Simulation summary

r2SCAN+rVV10 run on Ni₂Se₃ (R3̄) finished: ρ_calc = 6.83 g cm⁻³, cohesive energy (E_coh) = 3.93 eV/atom, density of states at the Fermi level = 0.398 per eV per atom